Calculated properties

- In on Si's site near the interface of amorphous SiO2 on amorphous InGaZnO4 (model 2), 0.3 Å into the amorphous SiO2 from interface 1, at a site bonded to 4 O: TASK (remark: one site in one model; one charge is only metastable; includes a wider rearrangement of the stack; involves a charge at which the stack's own anions bond to each other; not converged with the cell's size; the same calculation in HSE06 missed its lab check) transition level above valence band of amorphous InGaZnO4 (+1/0) -0.93 eV